With r2SCAN+rVV10, we obtain for Rb3HCl2 [P-3m1] an energy separation between the two highest valence bands of 2.05 eV. With r²SCAN, we obtain for orthorhombic Li₂Te₂O₅ an energy separation between the two highest valence bands of 0.00 eV. With r2SCAN+rVV10, we obtain for CsLiZn2Cl6 [C2/c] an energy separation between the two highest valence bands of 0.01 eV. Calculations on TlYBeF6 [P21/m] with r²SCAN yield an energy separation between the two highest valence bands of 0.00 eV. With r²SCAN, we obtain for Cs2RbLaF6 [P21/c] an energy separation between the two highest valence bands of 0.00 eV. With r2SCAN+rVV10, we obtain for FrTlTe₂ [I4/mcm, tetragonal] an energy separation between the two highest valence bands of 0.00 eV. Calculations on C30H22N8O2 [P-1] with r2SCAN+rVV10 yield an energy separation between the two highest valence bands of 0.11 eV. Calculations on CsRb3Bi2O5 [Cm] with r²SCAN yield an energy separation between the two highest valence bands of 0.12 eV. With r2SCAN+rVV10, we obtain for SrAcAgS₃ [Cmcm, orthorhombic] an energy separation between the two highest valence bands of 0.00 eV. Calculations on BaV₂O₆ [C2/m, monoclinic] with r²SCAN yield an energy separation between the two highest valence bands of 0.00 eV. With r²SCAN, we obtain for ScSe₂ [C2/m, monoclinic] an energy separation between the two highest valence bands of 0.06 eV. Calculations on C14H9Cl2N [P-1] with r2SCAN+rVV10 yield an energy separation between the two highest valence bands of 0.17 eV. With r2SCAN+rVV10, we obtain for AgAlTeSe [I2₁2₁2₁, orthorhombic] an energy separation between the two highest valence bands of 0.01 eV. Calculations on SrSn₄Se₅ [Immm, orthorhombic] with r2SCAN+rVV10 yield an energy separation between the two highest valence bands of 0.69 eV. With r²SCAN, we obtain for Tl₂UTe₂O₈ [P1̄, triclinic] an energy separation between the two highest valence bands of 0.12 eV. Calculations on ZrSnS3 [Pnma] with r2SCAN+rVV10 yield an energy separation between the two highest valence bands of 0.13 eV.